When a regular Si-Si bond with added H near the interface of Si4O5N2 on Si(001) (1.0 angstroms inside the silicon from interface 1) is calculated with HSE06 hybrid DFT (remark: one site in one model; the defect moves or rebonds away from this site; not checked against measurements), the hydrogen binding energy relative to its interstitial position 5.5 Å into the silicon (Fermi energy at the conduction-band minimum of Si, positive if favourable) is 0.42 eV.